CHNH/TiN(100) with mixed N/Ti termination; rev-vdW-DF2; d(C_ads–Ti_surf), shortest: 2.24 angstrom; d(N_ads–Ti_surf), shortest: 2.21 angstrom; intramolecular C–H bond length of the adsorbed species: 1.11 angstrom; intramolecular C–N bond length of the adsorbed species: 1.30 angstrom; intramolecular N–H bond length of the adsorbed species: 1.03 angstrom